First-principles data

Q: What does HSE06 give for a Co substitutional on Al (CoAl) in cubic ordered Ga0.75Al0.25P [No. 215] (alloy with an ordered atomic arrangement)?
A: The distance from the Co atom to its nearest neighbour, P (charge 0) is 2.32 Å, the displacement of the Co atom from the lattice site (charge 0) is 0.00 Å, the distance from the Co atom to its nearest neighbour, P (charge -1) is 2.32 Å and the displacement of the Co atom from the lattice site (charge -1) is 0.00 Å.